tetragonal MgLa2Y (space group P4mm, no. 99), +1.6% equibiaxial strain in (001) | HSE06 | calculated energy gap: 0.00 eV
rock-salt zinc monoxide (space group Fm-3m, no. 225), +1.5% equibiaxial strain in (110) | TASK | calculated energy gap: 2.19 eV; vs measured: unstrained ZnO (hexagonal): band gap 3.3 eV (298 K, direct, approximate)
WV2Si6 (space group C222) | HSE12 | calculated energy gap: 0.00 eV
NaIO3 (space group R3m) | HSE06 | calculated energy gap: 3.43 eV
trigonal InGa3P3Sb (space group P3m1, no. 156), at the lattice parameters of InGa3As3Sb | GGA-PBEsol | calculated energy gap: 0.00 eV
tetragonal PbHg2ZnTe4 (space group P-4m2, no. 115) | LDA (remark: doubtful: the gap is so narrow that the bands may be crossed or inverted) | calculated energy gap: 0.07 eV
YScNi2Al4 (space group Amm2) | HISS+SOC | calculated energy gap: 0.00 eV
Rh3NiGa2 (space group P-3m1) | r²SCAN | calculated energy gap: 0.00 eV